Calculated properties

bare θ-TaN(0001), ending in Ta, surface Ta atom (bonded to 3 N, and to F of the adsorbate; 0.1 Å above the adsorbate-free surface's top heavy atom; one of 5 alike) beside reacted MoF6 (split into F4Mo (on Ta) and 2 × F (on Ta)), areal coverage of 1.12 per square nanometer
functional: r²SCAN ΔSCF on r²SCAN+rVV10 geometries
remark: its lab check passed, but had no case like this; the surface is metastable, as it has a lower form; its calibration, in a metal, may not carry over; other products may be lower
BE(Ta 4f7/2) relative to the Fermi edge with single-line experimental calibration: 23.08 eV

bare, unpassivated (100) MgO, Ta atom (bonded to 5 Cl, and to O of the surface) of intact adsorbed TaCl5, areal coverage of 0.71 per square nanometer
functional: r²SCAN ΔSCF on r²SCAN+rVV10 geometries
remark: its lab check passed, but had no case like this; its calibration, in a metal, may not carry over; a bond of the surface opens; less sure, as electrons probably drifted into a level that the hole pulls down; less sure for a transition metal in a compound
Ta 4f7/2 binding energy (referenced to the vacuum level of the adsorbate-free surface, calibrated to one measured line): 31.28 eV

adsorbate-free Ta(110), surface Ta atom (bonded to H and 10 Ta, and to C of the adsorbate; 0.1 Å above the adsorbate-free surface's top heavy atom; one of 4 alike) beside reacted Pt(MeCp)Me3 (split into C8H13Pt (on Ta) and CH3 (on Ta)), areal coverage of 0.81 per square nanometer
functional: RPBE ΔSCF on r²SCAN+rVV10 geometries
remark: its lab check passed, but had no case like this; other products may be lower
BE(Ta 4f7/2) relative to the Fermi edge with single-line experimental calibration: 21.95 eV
EB(Ta 4f7/2) − EB(substrate Ta 4f7/2): 0.38 eV

am-Al₂O₃ with a surface OH concentration of 7.2 per nm², Ta atom (in C16H41N4Ta; bonded to 4 N, and to O of the surface) of reacted Ta(NtBu)(NEt2)3 (turned into C16H41N4Ta (with H2 from the slab, on O)), areal coverage of 0.45 per square nanometer
functional: PBEsol ΔSCF on r²SCAN+rVV10 geometries
remark: its lab check passed, but had no case like this; one small patch, and a learned potential made the glass; the surface is metastable, as it has a lower form; its calibration, in a metal, may not carry over; other products may be lower; less sure for a transition metal in a compound
Ta 4f7/2 binding energy (referenced to the vacuum level of the adsorbate-free surface, calibrated to one measured line): 29.14 eV

hydroxylated monoclinic ZrO2(-111), with 4.5 bridging OH per nm², Ta atom (bonded to 5 N, and to O of the surface) of intact adsorbed Ta(NMe2)5, coverage 0.75 per nm²
functional: HSE06 ΔSCF on r²SCAN+rVV10 geometries
remark: its lab check passed, but had no case like this; its calibration, in a metal, may not carry over; at best metastable, as a reacted form is lower; a bond of the surface opens; less sure for a transition metal in a compound
Ta 4f7/2 binding energy (referenced to the vacuum level of the adsorbate-free surface, calibrated to one measured line): 28.53 eV

bare, unpassivated (100) TiN, Ta atom (in C12H29N3Ta; bonded to 3 N, and to N of the surface) of the adsorbed product of the step Ta(NtBu)(NEt2)3 → Ta(NtBu)(NEt2)2* + NEt2*, areal coverage of 0.86 per square nanometer
functional: PBEsol ΔSCF on r²SCAN+rVV10 geometries
remark: its lab check passed, but had no case like this; its calibration, in a metal, may not carry over; the product may have lower forms; less sure for a transition metal in a compound
BE(Ta 4f7/2) relative to the Fermi edge with single-line experimental calibration: 23.76 eV